Calculated properties

With rev-vdW-DF2//r²SCAN+rVV10, we obtain for the reaction Zr(C2H5)2* + F* + C2H6(g) → Zr(C2H5)3* + HF(g) at a top Zr atom (originally bonded to 6 F) on ZrF4 (amorphous) (1.39 nm² cell) (remark: not checked against measurements; one site of one small amorphous model) a reaction energy for uptake of the ligand of 2.79 eV.
Calculations on the Sc_Hf–Sn_Hf pair in baddeleyite-type HfO2 (charge 0, spin 1/2, about C1 symmetry, nucleus: Hf with 7 O at 2.03 to 2.21 Å, 2.14 Å from the atom with the most spin) with DD-PBE0 on HSE06 geometries yield an integrated spin magnetization in the atom's Voronoi volume of -0.013 electrons.
Calculations on a surface Si atom (bonded to 2 Si and Ge, and to O of the adsorbate; 0.6 Å below the adsorbate-free surface's top heavy atom) beside intact adsorbed acetylacetone (enol) on clean p(2×2)-reconstructed Si0.5Ge0.5(100) surface with asymmetric dimers (coverage 0.82 per nm²) with HSE06 ΔSCF on r²SCAN+rVV10 geometries (remark: one random arrangement of the alloy) yield a Si 2p3/2 core-level binding energy (CLBE, from the surface's pre-adsorption vacuum level, aligned to one measured peak) of 104.87 eV and a Si 2p3/2 CLS relative to the substrate component of 0.64 eV.
With HSE06-D3(BJ)//r²SCAN+rVV10 with a CCSD(T) cluster correction, we obtain for the etch step (*O)Si(OH)3 + H2O(g) → *OH + Si(OH)4(g) (H2O breaking the last Si-O back bond; once the site has reacted with 2 H2O) on α-cristobalite SiO2(101) at 4.9 NH2/nm² (1.63 nm² cell) (remark: not checked against measurements; the surface is metastable, as it has a lower form) a binding energy of the reactant to the surface (negative if bound) of -0.62 eV, an E_rxn (non-interacting products minus non-interacting reactants) of 0.73 eV, an E(adsorbed products) − E(separated reactants) of -0.57 eV and an energy required to desorb the volatile reaction product of 1.29 eV.
With PBEsol on HSE06 geometries, we obtain for an O vacancy with added 2 F (charge 0; 0.3 Å into the amorphous HfO2 from the interface; nearest its centre are F at 0.9 Å, F at 1.6 Å and In at 2.3 Å) in a stack of a-HfO2 on a-InGa3Zn2O8 (remark: atoms' shifts narrowly missed their lab check; one small model of the interface) an initial-state contribution to the defect-induced Hf 4f binding-energy shift of an atom 3.3 Å from the defect's center of -0.20 eV, an initial-state contribution to the defect-induced Hf 4f binding-energy shift of an atom 3.5 Å from the defect's center of 0.09 eV, an initial-state contribution to the defect-induced O 1s binding-energy shift of an atom 3.8 Å from the defect's center of 0.08 eV, an initial-state O 1s BE shift due to the defect for the atom with the lower of 2 distinct values 3.9 Å from its center of -0.54 eV, a defect-induced O 1s BE shift without final-state effects (one atom 3.9 Å from the defect center, higher signed value of the 2 site types there) of 0.06 eV and an initial-state contribution to the defect-induced O 1s binding-energy shift of an atom 4.1 Å from the defect's center of -0.06 eV.
Calculations on a Ga atom (bonded to 4 O; 3.51 Å from the defect) at an O vacancy (charge +2; the missing O was bonded to 2 In, 1 Ga and 1 Zn; nearest metals Ga at 1.6 Å, Zn at 1.9 Å, In at 2.5 Å, In at 2.7 Å and In at 3.3 Å) in a-InGaZnO (In:Ga:Zn = 2:1:2) with r2SCAN meta-GGA (remark: not checked against measurements; a learned potential made the glass; includes a lasting rearrangement of the glass; without the cell's charged background, about 0.2 eV higher per unit of positive charge; with the core hole its sign may differ) yield an initial-state Ga 1s core-level shift (CLS) from the mean Ga binding energy in the defect-free film of 0.16 eV and a ΔEB(Ga 1s, initial state) with respect to the same site in the defect-free cell of 0.05 eV.
With RPBE//rev-vdW-DF2, we obtain for adsorbed N(CH3)2 on the Si-terminated (110) surface of Mo3Si at a preadsorbed Si coverage of 11.8 atoms nm⁻² (1.35 nm² cell) (remark: the same calculation in rev-vdW-DF2 missed its lab check on clean surfaces; the surface itself rearranges) a ΔEf (vs. CH4(g), NH3(g), H2(g)) of 1.66 eV and a change in adsorption energy relative to the clean surface (positive = weaker binding) of -0.49 eV.
Calculations on Be/Ti co-doped zinc-blende GaN (8.33% Be and 8.33% Ti, as fractions of cation sites) (stress-free, one quasi-random Ga40Be4Ti4N48 cell) with r²SCAN+rVV10 yield an effective CN of N of 4.0 and an average length of bonds to N of 1.928 Å.
Calculations on a Pca2_1 Hf0.5Zr0.5O2(111) ferroelectric capacitor with Rh(111) electrodes under short-circuit boundary conditions (6 cation planes thick, ordered alloy, fcc Rh strained to fit the film, abrupt single-domain model, polarization counted from cubic fluorite, with 1/2 O removed and 1/2 N added for each outermost cation at its top interface, polarized toward the top interface) with r²SCAN+rVV10 (remark: not checked against measurements) yield a mid-film out-of-plane polarization as a fraction of the bulk value of 92 %.
Calculations on Ru(C2H5)Cp(CO)2 adsorbed on Ru(10-15) precovered with 4.1 C2H5 per nm² (1.69 nm² cell) with optB88-vdW//rev-vdW-DF2 (remark: the same calculation in rev-vdW-DF2 missed its lab check on clean surfaces) yield an adsorption energy (negative values indicate binding) of -1.92 eV.
Calculations on interstitial H in amorphous In-Ga-Sn-Zn oxide (In:Ga:Sn:Zn = 2:1:1:2) (charge +1, as a hydroxyl whose O is bonded to In at 2.20 Å, In at 2.24 Å, In at 2.28 Å, with the next O 1.48 Å from H) with r2SCAN meta-GGA (remark: a learned potential made the glass; this method's wavenumbers just missed their lab check) yield a ν_O-H (harmonic) of 2576 1/cm, a d(O–H) of 1.025 Å and a Bader charge of H of 0.62 e.
With HSE06 hybrid DFT, we obtain for a silver dopant on a beryllium site in bromellite (beryllia) a q_min (lowest stable charge state) of -3 e.
Calculations on wurtzite AlN co-doped with Mg (16.7% of cation sites) and Zr (16.7% of cation sites) ((0001) film at +1% biaxial strain, one quasi-random Al32Mg8Zr8N48 cell, uniform polarization reversal through the layered hexagonal structure) with r²SCAN+rVV10 (remark: not checked against measurements) yield a ferroelectric switching barrier of 194.9 meV per formula unit, an energy offset of the reversed-polarization state from the starting state, without dopant migration of -6.1 meV per formula unit and a ½ΔP on switching, c-axis component of 108.5 μC/cm².
Calculations on a wurtzite Al0.67Sc0.33N(0001) film sandwiched between two W(110) electrodes under short-circuit boundary conditions (8 cation planes thick, ordered alloy with zigzag chains of the rarer cation, bcc W strained to fit the film, abrupt single-domain model, polarized from bottom to top, with one N moved from the film's outermost layer into the electrode at the bottom interface, one per 83 Å², neutral cell) with RPBE on r²SCAN+rVV10 geometries (remark: not checked against measurements) yield an energy to transfer that N atom into the electrode of 2.18 eV.
With ωB97X-D3(BJ), we obtain for the gas-phase ligand exchange CoCl2 + SiH2I2 → CoClI + SiH2ClI a Co–Cl bond distance (reacting bond, first reactant) of 2.09 Å, a Mayer bond order in reactant 1 of the Co–Cl bond involved in the reaction of 1.13, a net charge on the Co atom in reactant 1 by Hirshfeld partitioning of 0.44 e, a d(Si–I) of the reacting bond in the second reactant of 2.41 Å, a Mayer bond index for the Si-I bond that reacts in the second reactant of 1.18 and a Hirshfeld charge of the silicon atom in the second reactant of 0.24 e.
Calculations on the Te_Si–F_i pair in diamond cubic Si (charge 0, spin 1/2, about C3v symmetry, nucleus: Si with 1 F at 1.72 Å, 3 Si at 2.36 Å and 1 Te at 2.90 Å, 4.5 Å from the atom with the most spin) with HSE06 hybrid DFT (remark: the cell is far too small for this state; sensitive to the k-mesh; rough, as it's sensitive to the k-mesh; the isotropic part lacks core polarization) yield a ²⁹Si principal hyperfine coupling constant (smallest in magnitude) of -32.5 MHz, an intermediate-magnitude principal value of the ²⁹Si hyperfine tensor of -32.7 MHz and a ²⁹Si principal hyperfine coupling constant of largest magnitude of -32.7 MHz.
With HSE06 hybrid DFT, we obtain for Mg on In's site next to Sn on In's site in bixbyite In2O3 (Ia-3) (charge +1, spin 1/2, on the In site with 6 O at a mean 2.18 Å and the In site with 6 O at a mean 2.19 Å, about C1 symmetry, nucleus: In with 6 O at 2.11 to 2.29 Å, 2.29 Å from the atom with the most spin) an e²Qq/h of ¹¹⁵In of 184 MHz, a η_EFG of 0.53, an integrated spin magnetization in the atom's Voronoi volume of -0.005 electrons, a l = 0 projected spin population in the atom's PAW sphere of -0.003 electrons, a p contribution to the site's PAW-sphere spin magnetisation of -0.005 electrons and a d-orbital spin population in the atom's PAW sphere of -0.001 electrons.
With r2SCAN meta-GGA, we obtain for the N_O–Si_Zr pair in monoclinic ZrO2 (in its lowest form at each charge) (remark: not checked against measurements) a lowest eigenvalue of the elastic dipole tensor in charge state -1, with the Fermi level at the VBM (positive for lattice expansion) of -3.6 eV, a P2 (principal elastic dipole components ordered P1 ≤ P2 ≤ P3, positive = expansive), q = -1, EF = E_VBM of 3.7 eV and an elastic dipole tensor, max. principal value (q = -1, EF at VBM, > 0 for expansion) of 10.2 eV.
With HSE06 hybrid DFT, we obtain for (Mg, Zr)-codoped wurtzite AlN (25% and 25% of cation sites, respectively) with alternating doped and undoped basal planes (stress-free, Al24Mg12Zr12N48 cell) (remark: the same calculation in r2SCAN+rVV10 missed its lab check) a thickness-mode electromechanical coupling coefficient kt² of 17.8 %.
With HSE06 hybrid DFT, we obtain for O vacancy with added Se near the amorphous Al2O3/amorphous InGaZnO4 interface (0.2 Å into the amorphous InGaZnO4 from interface 1) (remark: one site in one model; a lower structure may be missing; the passivant doesn't stay bonded at the defect; includes a wider rearrangement of the stack; an unsure charge correction; its depth differs with its charge; not checked against measurements) a binding energy with respect to atomic Se (positive = exothermic binding) at EF = EV of amorphous InGaZnO4 of 8.24 eV.
Calculations on wurtzite AlN with Zr on 6.25% of the cation sites and compensating vacancies on 2.08% of the cation sites ((0001) film at +1% biaxial strain, one quasi-random Al44Zr3N48 cell, uniform polarization reversal through the layered hexagonal structure) with DFT (PBEsol) (remark: the same calculation in r2SCAN+rVV10 missed its lab check; real films switch at far lower fields) yield a theoretical intrinsic coercivity from the steepest slope of the polarization-reversal path, forward of 23.4 MV/cm and a theoretical intrinsic coercivity from the steepest slope of the polarization-reversal path, backward of 23.4 MV/cm.
Calculations on the reaction Rh(cod)(Cp)* → Rh(Cp)* + cod* on Rh(100) (cod: 1,5-cyclooctadiene) with harmonic transition-state theory on rev-vdW-DF2 (remark: this method missed its lab check on barriers; a much lower path may exist; DFT didn't follow the whole path) yield a log10 k_fwd (s⁻¹) at 200 °C of -8.3, a log10 k_fwd (s⁻¹) at 300 °C of -4.4, a log10 k_fwd (s⁻¹) at 400 °C of -1.7, a 300 °C reverse rate constant per site at unit coverages, log10(k/s⁻¹) of -20.1 and a log10 of the reactive sticking coefficient at 300 °C of -4.6.
Calculations on the W_Al defect in InAlP2 (P-4m2) with HSE06 hybrid DFT (remark: spin-orbit coupling matters here, and is left out; less sure for a partly filled d or f shell; a charge may not be stable) yield a transition level ε(2+/+) measured from the VBM of 0.10 eV and a transition level ε(2+/+) measured down from the CBM of 2.17 eV.
Calculations on Mn replacing Ni at the Σ11 (113)[1-10] STGB in fluorite-structure NiSi2 (one solute atom per 0.72 nm²) with DFT (PBEsol) (remark: not checked against measurements; the cut leaves faces that lie above the crystal's plain ones) yield a Δ(2γ_int) per solute atom in the Rice-Wang model, solute in the as-cleaved position (negative = embrittling) of 1.17 eV.